- rock-salt indium(III) phosphide: r²SCAN elastic modulus c11 163 GPa, elastic modulus c12 46.1 GPa, elastic modulus c44 33.8 GPa
- C15H12F2O2 in P-1: r²SCAN+rVV10 elastic modulus c45 -0.7 GPa, elastic modulus c46 -0.5 GPa, elastic modulus c56 0.0 GPa
- ZnNiSi2O6 in C2/c: r²SCAN+U elastic modulus c11 181 GPa, elastic modulus c12 68.5 GPa, elastic modulus c13 62.7 GPa, elastic modulus c22 156 GPa, elastic modulus c23 87.0 GPa, elastic modulus c33 310 GPa
- C16H14MnN8 in P2_1/c: r²SCAN+rVV10 elastic modulus c46 0.9 GPa
- BaGaAlS4 in P4/nbm: r²SCAN+rVV10 elastic modulus c11 63.3 GPa, elastic modulus c12 18.7 GPa, elastic modulus c13 18.9 GPa, elastic modulus c33 106 GPa, elastic modulus c44 19.0 GPa, elastic modulus c66 14.5 GPa
- C12H14Br2I4N2Pb in P2_1/c: r²SCAN+rVV10 elastic modulus c44 5.6 GPa, elastic modulus c55 8.6 GPa, elastic modulus c66 2.6 GPa, elastic modulus c15 3.8 GPa, elastic modulus c25 -1.4 GPa, elastic modulus c35 -2.0 GPa
- C3H4N4Na2O7 in C2/c: r²SCAN+rVV10 elastic modulus c44 4.1 GPa, elastic modulus c55 25.5 GPa, elastic modulus c66 8.4 GPa, elastic modulus c15 -10.0 GPa, elastic modulus c25 -1.7 GPa, elastic modulus c35 -8.0 GPa
- KLiTmF5 in P2_1/c: r²SCAN elastic modulus c44 29.2 GPa, elastic modulus c55 42.3 GPa, elastic modulus c66 26.8 GPa, elastic modulus c15 8.1 GPa, elastic modulus c25 4.0 GPa, elastic modulus c35 16.8 GPa
- La3Zn3In2 in Cmcm: r²SCAN elastic modulus c11 91.8 GPa, elastic modulus c12 42.0 GPa, elastic modulus c13 30.8 GPa, elastic modulus c22 92.9 GPa, elastic modulus c23 28.7 GPa, elastic modulus c33 88.7 GPa
- Fe6CN2 in C2/m: r²SCAN elastic modulus c11 283 GPa, elastic modulus c12 105 GPa, elastic modulus c13 108 GPa, elastic modulus c22 274 GPa, elastic modulus c23 101 GPa, elastic modulus c33 277 GPa
- La2YMgFe in P4/mmm: r²SCAN elastic modulus c11 59.3 GPa, elastic modulus c12 33.9 GPa, elastic modulus c13 29.1 GPa, elastic modulus c33 63.6 GPa, elastic modulus c44 20.3 GPa, elastic modulus c66 23.3 GPa
- YRu2Ga2B in P4/mmm: r²SCAN elastic modulus c11 379 GPa, elastic modulus c12 85.9 GPa, elastic modulus c13 67.8 GPa, elastic modulus c33 282 GPa, elastic modulus c44 66.9 GPa, elastic modulus c66 114 GPa
- Ba2AgZn4Al3 in P-4m2: r²SCAN elastic modulus c11 97.1 GPa, elastic modulus c12 16.8 GPa, elastic modulus c13 41.2 GPa, elastic modulus c33 72.6 GPa, elastic modulus c44 29.1 GPa, elastic modulus c66 17.7 GPa
- monazite-type calcium selenate: r²SCAN elastic modulus c11 124 GPa, elastic modulus c12 33.1 GPa, elastic modulus c13 47.7 GPa, elastic modulus c22 118 GPa, elastic modulus c23 54.8 GPa, elastic modulus c33 116 GPa
- CaNiIn2 in Cmcm: r²SCAN elastic modulus c44 34.8 GPa, elastic modulus c55 58.5 GPa, elastic modulus c66 32.9 GPa
- CaMn(CO3)2 in R-3: r²SCAN+U elastic modulus c15 -8.8 GPa
- BaNiN in Pnma: r²SCAN elastic modulus c11 101 GPa, elastic modulus c12 42.4 GPa, elastic modulus c13 51.9 GPa, elastic modulus c22 96.0 GPa, elastic modulus c23 44.8 GPa, elastic modulus c33 85.2 GPa
- La3YBi4 in Cmmm: r²SCAN+rVV10 elastic modulus c44 20.3 GPa, elastic modulus c55 59.1 GPa, elastic modulus c66 20.3 GPa
- KC6O3NH2Cl2 in P-1: r²SCAN+rVV10 elastic modulus c45 4.7 GPa, elastic modulus c46 0.1 GPa, elastic modulus c56 0.5 GPa
- RbPdAlF6 in Pnma: r²SCAN elastic modulus c11 52.1 GPa, elastic modulus c12 14.8 GPa, elastic modulus c13 26.9 GPa, elastic modulus c22 119 GPa, elastic modulus c23 31.1 GPa, elastic modulus c33 76.8 GPa
- Ca2CoGa2 in C2/m: r²SCAN elastic modulus c46 0.9 GPa
- Ti6Co2Ni in Fmmm: r²SCAN elastic modulus c11 232 GPa, elastic modulus c12 104 GPa, elastic modulus c13 99.8 GPa, elastic modulus c22 203 GPa, elastic modulus c23 104 GPa, elastic modulus c33 233 GPa
- K2ZnCr2O8·2H2O in C2/c: r²SCAN elastic modulus c11 76.7 GPa, elastic modulus c12 32.5 GPa, elastic modulus c13 21.4 GPa, elastic modulus c22 99.1 GPa, elastic modulus c23 25.1 GPa, elastic modulus c33 36.3 GPa
- InVF3 in C2/m: r²SCAN+U+rVV10 elastic modulus c44 12.3 GPa, elastic modulus c55 4.5 GPa, elastic modulus c66 8.0 GPa, elastic modulus c15 0.2 GPa, elastic modulus c25 5.6 GPa, elastic modulus c35 4.5 GPa
- MgPt2Al5 in Immm: r²SCAN elastic modulus c11 91.1 GPa, elastic modulus c12 85.9 GPa, elastic modulus c13 102 GPa, elastic modulus c22 204 GPa, elastic modulus c23 80.8 GPa, elastic modulus c33 151 GPa
- C7H5Cl2NO in Cc: r²SCAN+rVV10 elastic modulus c11 16.1 GPa, elastic modulus c12 10.0 GPa, elastic modulus c13 10.0 GPa, elastic modulus c22 31.3 GPa, elastic modulus c23 8.5 GPa, elastic modulus c33 17.4 GPa
- Fe2TiV3(PO4)6 in P1: r²SCAN+U elastic modulus c11 189 GPa, elastic modulus c12 132 GPa, elastic modulus c13 104 GPa, elastic modulus c22 197 GPa, elastic modulus c23 111 GPa, elastic modulus c33 231 GPa
- Sr5Mg2Sb5F in Cmcm: r²SCAN+rVV10 elastic modulus c44 27.2 GPa, elastic modulus c55 36.2 GPa, elastic modulus c66 27.1 GPa
- Co2ScSbO6 in R3: r²SCAN+U elastic modulus c15 -6.2 GPa
- MgHfAu4 in C2/m: r²SCAN elastic modulus c46 -9.1 GPa
- Ca2Cr2N3 in C2/m: r²SCAN elastic modulus c46 6.9 GPa
- Zn2Co3O8 in P-1: r²SCAN+U elastic modulus c44 83.7 GPa, elastic modulus c55 79.3 GPa, elastic modulus c66 43.1 GPa, elastic modulus c14 -3.0 GPa, elastic modulus c15 -22.5 GPa, elastic modulus c16 19.1 GPa